r²SCAN+rVV10 predicts that (Li, Ga) co-doped layered hexagonal ZnO with 16.7% Li and 16.7% Ga on the cation sites, layers held flat (zero pressure, one Zn32Li8Ga8O48 SQS) has an effective coordination number of O of 4.3 and a mean bond length of O of 1.997 Å.
r²SCAN+rVV10 gives rocksalt-structured ZnO with 25% of its cation sites taken by Na and 25% by Sc (zero pressure, one Zn24Na12Sc12O48 SQS) an effective coordination number of O of 5.5 and a mean bond length of O of 2.158 Å.
r²SCAN+rVV10 gives La-doped wurtzite Zn0.67Mg0.33O with La on 4.17% of cation sites and charge-compensating vacancies on 2.08% of cation sites (zero pressure, one Zn29Mg16La2O48 SQS) an effective coordination number of O of 3.8 and a mean bond length of O of 1.976 Å.
r²SCAN+rVV10 predicts that Sc,V:HfO2, orthorhombic Pbcn, 9.38% Sc + 9.38% V on cation sites (zero pressure, one Hf26Sc3V3O64 SQS) has an effective coordination number of O of 2.7 and a mean bond length of O of 2.034 Å.
r²SCAN+rVV10 gives m-phase ZrO2 (P21/c) containing silicon at 3.12% and titanium at 3.12% of all cations (zero pressure, one Zr30SiTiO64 SQS) an effective coordination number of O of 3.2 and a mean bond length of O of 2.103 Å.
r²SCAN+rVV10 gives orthorhombic Pbca (antipolar) Hf0.5Zr0.5O2 doped with Mg at a 3.12% cation-site fraction and O-deficient through 1.56% compensating and 1.56% uncompensated O-site vacancies (zero pressure, one Zr16Hf15MgO62 SQS) an effective coordination number of O of 3.4 and a mean bond length of O of 2.133 Å.
r²SCAN+rVV10 predicts that Hf0.5Zr0.5O2:Lu (Pca2₁, 6.25% cation-site substitution, 1.56% of O sites vacant for charge balance) (epitaxially strained to the (111) plane of the polar phase at +2% biaxial strain, in its own lowest-energy orientation, single Hf15Zr15Lu2O63 SQS) has an effective coordination number of O of 3.4 and a mean bond length of O of 2.149 Å.
r²SCAN+rVV10 predicts that m-phase ZrO2 (P21/c) containing silicon at 3.12% and tin at 3.12% of all cations (zero pressure, one Zr30SiSnO64 SQS) has an effective coordination number of O of 3.2 and a mean bond length of O of 2.108 Å.
r²SCAN+rVV10 predicts that wz-ZnO:Na,Al with 25% Na and 25% Al as percentages of all cation sites (zero pressure, one Zn24Na12Al12O48 SQS) has an effective coordination number of O of 3.0 and a mean bond length of O of 1.892 Å.
r²SCAN+rVV10 predicts that Pr:Hf0.5Zr0.5O2 in the antipolar Pbca phase, 6.25 cation% Pr, with compensating V_O on 1.56% of O sites (zero pressure, one Hf15Zr15Pr2O63 SQS) has an effective coordination number of O of 3.4 and a mean bond length of O of 2.144 Å.
r²SCAN+rVV10 predicts that HfO2 in the tetragonal P42/nmc phase with 3.12% yttrium and 3.12% phosphorus substitution on the cation sublattice (zero pressure, one Hf30YPO64 SQS) has an effective coordination number of O of 3.2 and a mean bond length of O of 2.096 Å.
r²SCAN+rVV10 predicts that titanium-doped Hf0.25Zr0.75O2 in the polar Pca2_1 phase, Ti on 3.12% of cation sites (zero pressure, one Zr24Hf7TiO64 SQS) has an effective coordination number of O of 3.4 and a mean bond length of O of 2.135 Å.
r²SCAN+rVV10 predicts that HfO2 in the tetragonal P42/nmc phase with 9.38% lanthanum and 9.38% vanadium substitution on the cation sublattice (zero pressure, one Hf26La3V3O64 SQS) (remark: the tetragonal cell is distorted, and is tetragonal only on average) has an effective coordination number of O of 2.8 and a mean bond length of O of 2.068 Å.
r²SCAN+rVV10 predicts that Hf0.5Zr0.5O2:Gd (Pca2₁, 12.5% cation-site substitution, 3.12% of O sites vacant for charge balance) (epitaxially strained to the (001) plane of the polar phase at 0% biaxial strain, in its own lowest-energy orientation, single Hf14Zr14Gd4O62 SQS) has an effective coordination number of O of 3.3 and a mean bond length of O of 2.146 Å.
r²SCAN+rVV10 gives polar orthorhombic (Pca21) HfO2 with Mg on 3.12% of the cation sites and Mo on 3.12% of the cation sites (zero pressure, one Hf30MgMoO64 SQS) an effective coordination number of O of 3.4 and a mean bond length of O of 2.119 Å.
r²SCAN+rVV10 predicts that antipolar orthorhombic (Pbca) Hf0.5Zr0.5O2 with Y on 12.5% of the cation sites and compensating vacancies on 3.12% of the O sites (clamped to the polar phase's (001) plane at +2% biaxial strain, in its own lowest orientation, one quasi-random Hf14Zr14Y4O62 cell) has an effective coordination number of O of 3.4 and a mean bond length of O of 2.154 Å.